crystal & space group & system & functional & remark & γ_surf [J/m²] \\
\hline
trigonal NbSeS(0001) & No. 164 & - & r2SCAN+D4 & - & 0.14 \\
NaCeS2 & R-3m & (10-14) surface & r²SCAN & - & 0.57 \\
ZnIn2GeN4 & Pc & (210) surface & r²SCAN & - & 1.59 \\
inverse spinel NiFe2O4 & Imma & (013) surface & r²SCAN & may be polar & 1.60 \\
monoclinic MoBe₁₅O₁₆(0 0 1) & No. 8 & - & r²SCAN & may be polar & 0.97 \\
Ca3ZnMnO6 & R-3c & (12-32) surface & r²SCAN & - & 1.31 \\
V3W4Mo4 & C2/m & (331) surface & r²SCAN & - & 3.47 \\
monoclinic In₁₅BiPb₈O₄₀(1 0 0) & No. 8 & - & r²SCAN & - & 0.91 \\
tetragonal Hg₂SeS(1 1 0) & No. 115 & - & r2SCAN+rVV10 & - & 0.27 \\
rhombohedral GeMoO₂(0001) & No. 166 & - & r²SCAN & - & 0.76 \\
tetragonal NiBi₃₁O₃₂Se₁₆(1 0 2) & No. 99 & - & r²SCAN & may be polar & 0.47 \\
monoclinic Sn₂CuAs₃(0 0 1) & No. 9 & - & r2SCAN+rVV10 & - & 0.79 \\
SnGe2O6 & C2/c & (11-1) surface & r²SCAN & - & 0.91 \\
triclinic MoBi₁₄O₂₄(-1 1 1) & No. 1 & - & r²SCAN & - & 0.25 \\
SiBr2Cl2 & C2/c & (31-1) surface & r2SCAN+rVV10 & - & 0.09 \\
monoclinic Zr₄HfO(3 1 -1) & No. 15 & - & r²SCAN & - & 2.01 \\
hexagonal Mn₃Mg₂O₈(0001) & No. 186 & - & r2SCAN+U & may be polar & 1.09 \\
trigonal Co₂BiO₆(2-1-12) & No. 162 & - & r²SCAN & - & 0.97 \\
triclinic W₈PdBa₇O₃₂(0 1 0) & No. 1 & - & r²SCAN & - & 0.41 \\
triclinic PtNi₇Si₈(1 -1 1) & No. 2 & nonmagnetic calculation & r²SCAN & - & 1.70 \\
rhombohedral Sn₄AuRh₂(10-10) & No. 166 & - & r²SCAN & - & 0.99 \\
Nb2PdTe6 & C2/m & (20-1) surface & r2SCAN+rVV10 & - & 0.20 \\
monoclinic BiTeSe₄(2 0 -1) & No. 10 & - & r2SCAN+D3 & - & 0.24 \\
dimorphite (tetraarsenic trisulfide) & No. 62 & (0 2 1) surface & r2SCAN+rVV10 & - & 0.17 \\